crystal & method & shortest B–Mo bond length between adsorbate and surface [Å] & shortest N–Mo bond length between adsorbate and surface [Å] & d(B–N) in the adsorbate [Å] & longest intra-adsorbate N-C bond length [Å] \\
\hline
BN(CH3)2_ads on molybdenum (321) & rev-vdW-DF2 & 2.26 & 2.30 & 1.50 & 1.48 \\